r2SCAN run on BaSbO₂F [Cmcm, No. 63] finished: nearest neighbours (Sb–O) = 2.04 Å, nearest neighbours (Ba–O) = 2.73 Å, nearest neighbours (Ba–F) = 2.93 Å
r2SCAN run on Sc₄ZnGa₃ [R3̄m, No. 166] finished: volume = 18.6 Å³/atom
r2SCAN+rVV10 run on CHAgO₂ [Pccn, No. 56] finished: electrons per atom (filled shells, Ag 4d) = 9.9, band centre from the valence band top (filled shells, Ag 4d) = -2.13 eV, electrons per atom (filled shells, H 1s) = 0.8, band centre from the valence band top (filled shells, H 1s) = -7.12 eV, electrons per atom (filled shells, C 2p) = 2.0, band centre from the valence band top (filled shells, C 2p) = -7.45 eV
r2SCAN run on LaPdO3 [Pnma] finished: shear modulus = 33.1 GPa, Young's modulus = 93.3 GPa, Poisson ratio = 0.41, density = 7.49 g/cm³, hydrostatic bulk modulus = 173 GPa, universal anisotropy index = 0.92
r2SCAN run on Zr5GaGe3 [P63/mcm] finished: shear modulus = 81.0 GPa, Young's modulus = 201 GPa, Poisson ratio = 0.24, density = 7.22 g/cm³, hydrostatic bulk modulus = 128 GPa, universal anisotropy index = 0.02
r2SCAN run on SrBiOsO₆ [P3̄1c, No. 163] finished: mean Bader charge (Sr) = 1.70 e, mean Bader charge (Bi) = 2.14 e, mean Bader charge (Os) = 2.65 e, mean Bader charge (O) = -1.08 e
r2SCAN run on NbFeB₂ [Pnma, No. 62] finished: log moment slope with log volume = 1.53, hydrostatic bulk modulus = 255 GPa
r2SCAN+rVV10 run on Ba₂TeSe₃ [Immm, No. 71] finished: mean Bader basin volume (Ba) = 28.5 Å³, mean Bader basin volume (Te) = 32.9 Å³, mean Bader basin volume (Se) = 36.4 Å³
r2SCAN run on Hf₃Fe₂Rh [P4/mmm, No. 123] finished: interband ε2 (0.5 eV) = 54, interband ε2 (0.75 eV) = 33, interband ε2 (1 eV) = 21, interband ε2 (1.25 eV) = 21, interband ε2 (1.5 eV) = 19, interband ε2 (2 eV) = 18
r2SCAN run on YNiAl5 [P4/mmm] finished: unscreened plasma energy of free electrons = 5.13 eV, least unscreened plasma energy over polarisations = 3.53 eV, lowest plasmon = 15.70 eV, sunlight absorbed by an opaque piece = 43 %, daylight through a 10 nm film = 18 %, width of hyperbolic range = 0.00 eV
r2SCAN run on Y2B5 [C2/c] finished: interband ε2 (0.5 eV) = 44, interband ε2 (0.75 eV) = 32, interband ε2 (1 eV) = 24, interband ε2 (1.25 eV) = 20, interband ε2 (1.5 eV) = 16, interband ε2 (2 eV) = 13
r2SCAN run on Y₃Ru [Cmcm, No. 63] finished: absorption of a small sphere in water (400 to 700 nm) = 15 μm²/μm³, absorption of a small sphere in water (700 to 1350 nm) = 5.6 μm²/μm³
r2SCAN run on Ba₃LaInW₂O₁₂ [R3m, No. 160] finished: distance to the next valence band = 0.00 eV
r2SCAN+rVV10 shifted to the HSE06 gap run on CH3ON5 [Cc] finished: refractive index at long wavelengths = 1.74, electronic permittivity = 3.03, refractive index at 589 nm = 1.78, birefringence at long wavelengths = 0.319, birefringence at 589 nm = 0.354, Abbe number = 26
r2SCAN with spin–orbit coupling run on Cr2Mn2Fe2GeSi [P-4m2] finished: spin magnetisation = 0.60 T
r2SCAN+rVV10 shifted to the HSE06 gap run on C₁₄H₁₆O₂ [P1̄, No. 2] finished: refractive index at 589 nm (at 38° from a) = 1.65, refractive index at 589 nm (at 36° from c) = 1.69, refractive index at 589 nm (at 25° from b) = 1.78